Relaxed structures from a DFT study of the aqueous cleavage of the Mo-O bond of MoO2(OH)-OMoO2OH (a cluster model of MoO3) by water; 6 further explicit waters, hydrolysis

They can include metastable forms and fragments. Learned potentials proposed many of the starting structures.

The reactants' complex (16 H, 2 Mo and 14 O atoms, singlet), relaxed in B3LYP-D4 in a continuum of water:
32
pbc="F F F"
O 1.326 1.162 -0.881
Mo 0.53 2.026 0.413
O -0.311 3.392 -0.251
O 1.725 2.576 1.546
O -0.712 0.916 1.297
Mo -1.592 -0.721 1.578
O -2.994 -0.461 2.542
O -2.077 -1.402 0.031
O -0.534 -1.835 2.402
O 2.198 -1.417 -0.442
O 2.822 0.566 3.092
O 2.06 -1.65 2.048
O -0.129 -0.071 -2.879
O -2.809 2.641 -1.19
O -2.471 0.239 -1.998
O -0.072 -2.492 -1.526
H -2.442 -0.364 -1.195
H -0.831 -2.242 -0.949
H 1.987 -0.47 -0.618
H 1.428 -1.907 -0.825
H 2.492 1.319 2.546
H 3.788 0.651 3.096
H 1.076 -1.748 2.238
H 2.14 -1.561 0.997
H -0.221 -3.41 -1.799
H -1.51 0.167 -2.414
H -3.108 3.22 -1.909
H -1.937 3.002 -0.903
H -2.609 1.208 -1.672
H 2.371 -0.763 2.464
H -0.015 -1.006 -2.591
H 0.431 0.439 -2.247

The products' complex (16 H, 2 Mo and 14 O atoms, singlet), relaxed in B3LYP-D4 in a continuum of water:
32
pbc="F F F"
O -1.528 1.169 -2.525
Mo -0.785 2.203 -1.343
O -1.141 3.852 -1.702
O 1.096 1.976 -1.378
O -1.427 1.809 0.25
Mo -0.251 -0.522 2.993
O 0.355 -1.579 1.692
O -1.914 -0.896 3.287
O -0.075 1.283 2.463
O -0.613 -1.389 -2.474
O 1.912 -0.534 -2.01
O 2.517 -0.798 0.497
O 2.336 1.655 1.102
O -1.408 -2.128 -0.125
O 0.673 -0.752 4.426
O -3.026 -0.363 0.682
H 1.444 1.092 -1.683
H -0.614 1.55 1.66
H -0.896 -1.936 -3.224
H -1.03 -0.497 -2.597
H 2.516 0.21 0.777
H 2.562 -0.728 -2.703
H 2.315 -0.793 -0.499
H 1.06 -0.962 -2.281
H 1.944 1.967 0.255
H 1.567 1.624 1.715
H -1.081 -1.882 -1.057
H -2.128 -1.421 0.151
H 1.703 -1.192 0.963
H -0.65 -1.977 0.538
H -2.516 0.467 0.506
H -2.918 -0.507 1.645

The products' complex (16 H, 2 Mo and 14 O atoms, singlet), relaxed in B3LYP-D4 in a continuum of water:
32
pbc="F F F"
O 0.538 -0.421 -1.907
Mo 1.473 -1.737 -1.189
O 2.865 -1.03 -0.152
O 0.389 -2.68 -0.187
O 2.153 -2.728 -2.42
Mo -2.202 0.047 1.382
O -1.747 1.302 2.438
O -3.652 0.561 0.661
O -2.892 -1.301 2.526
O -2.099 -0.786 -2.75
O 1.002 2.6 0.439
O 1.979 0.523 1.845
O 1.822 2.08 -2.065
O -0.238 -0.992 1.961
O -2.124 -1.565 -0.19
O -0.931 0.909 -0.082
H -2.242 -1.247 -1.13
H -0.457 0.355 -0.76
H -1.139 -0.592 -2.671
H 0.856 3.535 0.65
H 1.393 2.559 -0.476
H -1.293 -2.098 -0.212
H -2.301 -1.634 3.223
H -2.515 0.072 -2.928
H -0.274 1.609 0.212
H 2.525 0.713 2.624
H 0.03 -1.728 1.369
H 0.556 -0.395 1.994
H 1.721 1.394 1.453
H 2.607 -0.442 0.619
H 1.422 1.182 -2.099
H 2.774 1.934 -2.176

The reactants' complex (16 H, 2 Mo and 14 O atoms, singlet), relaxed in B3LYP-D4 in a continuum of water:
32
pbc="F F F"
O 1.002 4.08 -0.089
Mo 0.114 3.259 -1.342
O 1.148 2.104 -2.153
O -0.475 4.417 -2.482
O -1.331 2.287 -0.596
Mo -1.815 0.642 0.19
O -2.41 1.145 1.701
O -3.204 0.225 -0.703
O -1.613 -1.383 0.737
O 2.452 0.389 -0.343
O 0.685 2.915 2.412
O 0.594 -2.466 1.774
O 1.31 -2.115 -0.875
O 0.215 0.615 1.139
O -0.511 -0.231 -1.511
O -2.279 -3.06 -1.149
H 0.07 0.437 -1.927
H -1.921 -3.953 -1.017
H 2.15 0.989 -1.059
H 0.454 -3.316 2.221
H 0.874 3.425 1.591
H 1.51 2.936 2.921
H -1.854 -2.053 0.02
H 2.276 -0.514 -0.677
H -1.884 -2.756 -1.983
H 0.093 -0.988 -1.288
H 1.031 0.502 0.577
H 0.384 1.431 1.689
H -0.782 -1.706 1.184
H 1.115 -1.928 2.391
H 1.134 -2.412 0.046
H 1.467 -2.915 -1.399
